DFT results

Calculations on CaMg₂P₂ in P3̄m1 with AFQMC on cohesion (with the RPA's size correction) yield an auxiliary-field QMC cohesive energy E_coh of 3.518 eV atom⁻¹ and a correlation share of E_coh of 37 %.
With DFT (r2SCAN), we obtain for NiPdSi₂(0 1 1) surface in Pmc2₁ (treated as non-magnetic) a specific surface energy of 1.6 J m-2.